Calculated properties

| compound | case | theory | remark | N-C bond distance [Å] | N-Ta bond distance [Å] | height above the topmost non-hydrogen atom of the adsorbate-free surface [Å] |
|---|---|---|---|---|---|---|
| Ru(0001), with a full layer of H in fcc hollows | N atom (in C16H40N4Ta, which has no bond to the surface; bonded to C and Ta) of reacted Ta(NtBu)(NEt2)3 (turned into C16H40N4Ta (with H from the slab, with no bond to the surface)), coverage 0.63 per nm² | r²SCAN+rVV10 | other products may be lower | 1.44 | 1.77 | 6.5 |